Stillinger-Weber (force field) predicts that Cd₃HgS₂Se₂ (R3m, no. 160) has a wavenumber of the lowest-lying optical phonon at the Brillouin zone centre (negative if imaginary) of 46.41 cm⁻¹.
DFT (PBEsol) gives Sr2HfSnO6 (I4/m) a wavenumber of the lowest-lying optical phonon at the Brillouin zone centre (negative if imaginary) of -75.07 cm⁻¹, a mean electronic dielectric constant ε∞ of 4.264, a static refractive index n(0) averaged over directions of 2.065 and a double refraction (ne − no) of 0.031.
MACE-MPA-0 (machine-learned potential) predicts that Ca₇Pd₂Au₂ (Imm2, no. 44) has a wavenumber of the lowest-lying optical phonon at the Brillouin zone centre (negative if imaginary) of 41.49 cm⁻¹.
PET-OMat-S (machine-learned potential) gives Sc₃CoIn (P6₃/mmc, no. 194) a wavenumber of the lowest-lying optical phonon at the Brillouin zone centre (negative if imaginary) of 55.77 cm⁻¹.
rVV10 predicts that Mo₂SSe₂Te (Cm, no. 8) has a wavenumber of the lowest-lying optical phonon at the Brillouin zone centre (negative if imaginary) of 96.68 cm⁻¹.
DFT (PBEsol) predicts that Ba2P (Fd-3m) has a wavenumber of the lowest-lying optical phonon at the Brillouin zone centre (negative if imaginary) of 40.02 cm⁻¹.
PET-OMAD-S (machine-learned potential) gives Ti₄MoIr₃ (I4/mmm, no. 139) a wavenumber of the lowest-lying optical phonon at the Brillouin zone centre (negative if imaginary) of 112.0 cm⁻¹.
PET-OMat-S (machine-learned potential) gives CoPd₅ (Cmmm, no. 65) a wavenumber of the lowest-lying optical phonon at the Brillouin zone centre (negative if imaginary) of 119.6 cm⁻¹.
DFT (PBEsol) gives BaCuSn (C2/m, no. 12) a wavenumber of the lowest-lying optical phonon at the Brillouin zone centre (negative if imaginary) of 36.86 cm⁻¹.
DFT (PBEsol) gives Sc₄SiTe₃ (I4/mmm, no. 139) a wavenumber of the lowest-lying optical phonon at the Brillouin zone centre (negative if imaginary) of 50.32 cm⁻¹.
DFT (PBEsol) predicts that Rh₂AgZn₃ (P4/mmm, no. 123) has a wavenumber of the lowest-lying optical phonon at the Brillouin zone centre (negative if imaginary) of 96.92 cm⁻¹.
DFT (PBEsol) gives La₂AsSb (P6₃/mmc, no. 194) a wavenumber of the lowest-lying optical phonon at the Brillouin zone centre (negative if imaginary) of 47.99 cm⁻¹.
DFT (PBEsol) gives Fe₃AlGe (R3̄m, no. 166) a wavenumber of the lowest-lying optical phonon at the Brillouin zone centre (negative if imaginary) of 135.7 cm⁻¹.
MACE-MPA-0 (machine-learned potential) gives Y₃PdAg₂ (P3̄m1, no. 164) a wavenumber of the lowest-lying optical phonon at the Brillouin zone centre (negative if imaginary) of 45.44 cm⁻¹.
EAM (force field) predicts that TiTa₂Mo₆ (P3̄1m, no. 162) has a wavenumber of the lowest-lying optical phonon at the Brillouin zone centre (negative if imaginary) of 87.97 cm⁻¹.
SevenNet-0+D3(BJ) (machine-learned potential) gives Sc₂O₂ClBr (Pmm2, no. 25) a wavenumber of the lowest-lying optical phonon at the Brillouin zone centre (negative if imaginary) of 51.64 cm⁻¹.